DFT results

| Formula | System | Method | Remark | Result |
|---|---|---|---|---|
| HfO₂(-111) (monoclinic, fluorinated, F coverage 18.3 nm⁻²) | surface F atom (bonded to 2 Hf; 0.4 Å below the adsorbate-free surface's top heavy atom; one of 2 alike) beside intact adsorbed SiMe3Cl, areal coverage of 0.76 per square nanometer | r2SCAN ΔSCF on r2SCAN+rVV10 geometries | its lab check passed, but had no case like this; the surface is metastable, as it has a lower form; a bond of the surface opens | F 1s BE (vs. E_vac of the adsorbate-free surface, one-point calibration to experiment) 692.16 eV |
| gaseous hexafluoroethane (C2F6) | F atom (bonded to C; one of 6 alike), isolated gas-phase molecule | RPBE ΔSCF on r2SCAN+rVV10 geometries | - | F 1s photoelectron peak position on a vacuum-referenced binding-energy scale calibrated with one experimental line 694.88 eV; F 1s binding energy shift relative to F bonded to H in gas-phase HF 0.57 eV |